Simulation summary

Mn₂CoGa (F4̄3m, No. 216), substitutional Ti impurity at the Co site, 1 in 8 | MACE-MPA-0 (machine-learned potential) | ΔE_sub: 0.12 eV
ZrTi2Nb2N5 (I4mm), C substituting for N (next to 5 Ti and 1 Zr), 1 in 25 | DFT (PBEsol) | ΔE_sub: 1.60 eV
ZrTaSe₄ (P3̄m1, No. 164) | r2SCAN+D3(BJ) | unit-cell parameter a: 3.634 Å | unit cell dimension c: 12.39 Å
TiRh₃In₂ (P4/mmm, No. 123), substitutional Ta impurity at the Ti site, 1 in 4 | PBEsol+DMFT | largest long-lived d-shell local moment in the paramagnetic state: 0.106 μ_B | max. d-shell μ_inst: 1.521 μ_B
Hf₂Zn₃ (Cmcm, No. 63), (001) surface plane, 8.4 Å film | r2SCAN+SOC (remark: doubtful: it includes the strain energy of another functional's geometry) | surface energy: 1.86 J/m^2
CdZn3S2Se2 (R3m), Bi substituting for Zn (next to 4 S), 1 in 12 | HSE12 | theoretical widest DOS gap near the Fermi level E_F: 0.962 eV | theoretical HOMO-LUMO energy gap ΔE_HL: 0.901 eV | net spin magnetization integrated over the cell: 1 μ_B | maximum atom-resolved spin moment: 0.321 μ_B
silver indium selenide (AgInSe₂) (R3m, No. 160), (112̄0) surface plane, 6.5 Å film | HSE03 | theoretical minimum direct energy gap: 1.368 eV; vs experimental value: bulk AgInSe2 (chalcopyrite, I-42d): band gap 1.24 eV (300 K)
Mo3Ge4Si2 (C2/m), In substituting for Ge (next to 3 Ge, 5 Mo and 2 Si), 1 in 12 | DFT (r2SCAN) | density of states within about 0.4 eV of the Fermi energy: 0.237 states/eV per atom
Zr5Ti3O4 (Cm) | BLYP | density of states within about 0.4 eV of the Fermi energy: 0.455 states/eV per atom
PbSnS₂ (Pmmn, No. 59), (100) surface plane, 4.1 Å film | hybrid DFT (HSE06) | ionization potential (IP): 5.21 eV
Pb2GeBr6 (P-31m), sheet, 2 layers | rVV10 | cleavage energy: 0.24 J/m^2
B₈C₄Se₃S (C2, No. 5) | hybrid DFT (HSE06) | onset energy of strong light absorption (abs. coeff. 10/μm): 4.970 eV | R(589 nm): 21.92 % | RI at 589 nm: 2.760 | k (589 nm): 0.001 | RI at 193 nm: 4.304 | k (193 nm): 1.012
Hf2AgCu (P4mm) | r2SCAN+rVV10 | density of states within about 0.4 eV of the Fermi energy: 0.485 states/eV per atom
SnSi9 (Cm), In substituting for Si (site 4 of 5), 1 in 45 | DFT (LDA) (remark: doubtful: it includes the strain energy of another functional's geometry) | ΔE_sub: 1.01 eV
CdZn₃Se₄ (Cm, No. 8) | DFT (r2SCAN) | unit-cell parameter a: 15.16 Å | b lattice parameter: 4.072 Å | unit cell dimension c: 7.083 Å
HfZrSbAs (P6₃mc, No. 186) | DFT (PBEsol) | density of states within about 0.4 eV of the Fermi energy: 0.293 states/eV per atom